{"formula": "bare Ir(111)", "case": "surface Ir atom (bonded to H and 9 Ir, and to C of the adsorbate; 0.1 Å above the adsorbate-free surface's top heavy atom) beside intact adsorbed (1,3-cyclohexadiene)(methylcyclopentadienyl)iridium, coverage 0.98 per nm²", "xc": "r2SCAN+rVV10", "remark": "partly dissociated, with a bond stretched by over 18%", "bond length Ir-H [Å]": 1.85, "shortest bond length Ir-Ir [Å]": 2.67, "longest bond length Ir-Ir [Å]": 2.81, "bond length Ir-C (to the adsorbate) [Å]": 2.19}